Calculated properties

crystal	system	method	remark	piezoelectric constant d33,f of a clamped film (along c) [pm/V]
polar Pca2₁ phase of HfO<sub>2</sub> with 9.38 cat.% Ga and 9.38 cat.% V	at zero stress, single quasirandom Hf<sub>26</sub>Ga<sub>3</sub>V<sub>3</sub>O<sub>64</sub> supercell without domain walls, tensor axes: 1 long axis, 3 along P (P = 0 in fluorite)	r²SCAN	not checked against measurements; functionals disagree widely	-10.09